Calculated properties

Within harmonic transition-state theory on RPBE//rev-vdW-DF2, the reaction HI* → H* + I* on Ru(0001) precovered with 1.3 dmbd per nm² (1.59 nm² cell, dmbd: 2,3-dimethylbutadiene) (remark: any barrier to entering the layer is left out) is found to have a log₁₀ of the reaction probability per gas-surface collision at 300 °C, without blocking by the layer of -4.4.
The band of the O-H stretch of weakly hydrogen-bonded OH bonded to Si (the lower in wavenumber of 2 such; one mode per cell) at the reacting site before the step Al-O-H* + HfCl4 → Al-O-HfCl3* + HCl (earlier: AlMe3 monomer binds at O-H and loses Me as CH4, then H2O replaces the grafted group's Me with OH, releasing CH4 (twice)) on α-cristobalite SiO2(101) with a single-silanol density of 4.9 nm⁻² (computational cell 1.6 nm² in area) was studied in GGA-PBEsol, where its average bond length for the stretching mode equals 0.985 Å.